Simulation summary

formula; symmetry; functional; calculated band gap [eV]
Ti3Sn2O8; R32; HSE06 hybrid DFT; 2.43
stibioclaudetite (SbAsO3); -; HSE06 hybrid DFT; 4.54
Sc6Hf2N7; P3m1; r2SCAN meta-GGA; 0.00
ZnHfO3; R-3; HSE06 hybrid DFT; 5.74
Sn2In3Cu3Pt2Hf5; R3m; r2SCAN+rVV10; 0.10
cesium lead oxide (Cs2Pb2O3); Pnma; HSE06 hybrid DFT; 3.32
La3Ta3N8; Pc; HSE06 hybrid DFT; 0.54
Lu7Pt16Cu8Be intermetallic; Cm; r2SCAN meta-GGA; 0.00